Ba4Cu2InVO10 in Fmm2, orthorhombic / r²SCAN / net magnetic moment: 0.00 μB/atom
CuZnPS4 in I-4, tetragonal / PBE / net magnetic moment: 0.00 μB/atom
Zr2Co3Sn in P-3m1, trigonal / r²SCAN / net magnetic moment: 0.50 μB/atom
Cs3MnBr5 in I4/mcm / r2SCAN+U+rVV10 (remark: the magnetic order is undecided) / net magnetic moment: 0.56 μB/atom
AgGaSnSe4 in I-4 / r2SCAN+rVV10 / net magnetic moment: 0.00 μB/atom
LaIrGe in P4/nmm, tetragonal / PBE / net magnetic moment: 0.00 μB/atom
Ca6MgCu2 in Immm, orthorhombic / r²SCAN / net magnetic moment: 0.00 μB/atom
BaReO3 in Pm-3m, cubic / HSE06 / net magnetic moment: 0.00 μB/atom
CaIn2Te4 in Cccm, orthorhombic / r²SCAN / net magnetic moment: 0.00 μB/atom
Fe7As in Im-3m / r²SCAN / net magnetic moment: 2.34 μB/atom
La2NCl3 in Ibam, orthorhombic / PBE / net magnetic moment: 0.00 μB/atom
Cs2LuReH6 in Fm-3m / r2SCAN+rVV10 / net magnetic moment: 0.00 μB/atom
AgCuF4 in P-1, triclinic / r²SCAN / net magnetic moment: 0.00 μB/atom
BaMnSiTe4 in I-4, tetragonal / r2SCAN+rVV10 / net magnetic moment: 0.00 μB/atom
NaAl2F7 in Pmmn / r2SCAN+rVV10 / net magnetic moment: 0.00 μB/atom
FeN in P42/mmc, tetragonal / r²SCAN / net magnetic moment: 0.00 μB/atom
MnCrS2 in Pmc21, orthorhombic / r2SCAN+rVV10 (remark: the magnetic order is undecided) / net magnetic moment: 0.25 μB/atom
Sr2ZnO2I2 in I4/mmm, tetragonal / r2SCAN+rVV10 / net magnetic moment: 0.00 μB/atom
LuMgNi4 in F-43m, cubic / PBEsol / net magnetic moment: 0.00 μB/atom
MgNiI2 in P3m1, trigonal / r2SCAN+rVV10 / net magnetic moment: 0.00 μB/atom
InTaSe2 in P-6m2, hexagonal / r2SCAN+rVV10 / net magnetic moment: 0.00 μB/atom
Li4CuCl5 in P4/nmm, tetragonal / r²SCAN / net magnetic moment: 0.00 μB/atom
elpasolite Cs2NaYCl6 / HSE06 / net magnetic moment: 0.00 μB/atom
NaNbS2 in P63/mmc, hexagonal / r2SCAN+rVV10 / net magnetic moment: 0.00 μB/atom